First-principles data

diamond cubic Si [Fd-3m], Au on Si's site next to interstitial F, charge 0, spin 1, about Cs symmetry, nucleus: Si with 4 Si at 2.34 to 2.36 Å, 3.74 Å from the atom with the most spin by r2SCAN on HSE06 geometries (remark: the ground state is unsure; the isotropic part lacks core polarization) -> ²⁹Si Fermi contact term -19.1 MHz, ²⁹Si anisotropic HFCC A_aniso (A∥ = A_iso + 2A_aniso) -2.68 MHz